Computed values

gold germanide Au3Ge2 [P-1, no. 2], (100) surface, slab thickness = 19.5 Å | HSE06 (remark: doubtful: it includes the strain energy of another functional's geometry) | surface energy per unit area: 0.55 J/m²